Calculated properties

compound & case & functional & remark & quadrupole coupling C_Q of ¹⁷O [MHz] \\
\hline
a-InGaZnO$_{4}$ obtained at a quenching rate of 270 K ps⁻¹ & O atom (bonded to 2 In, 1 Ga and 1 Zn; 3.37 Å from the defect) at interstitial H (charge -1; as a hydroxyl; nearest metals Zn at 2.3 Å, In at 2.5 Å, In at 2.6 Å, In at 2.7 Å and In at 2.9 Å) & HSE06 on r²SCAN geometries & such values missed their lab check; a learned potential made the glass; metals trap two of the electrons, and in HSE06 such forms are almost never as stable as charge +1 & 2.25 \\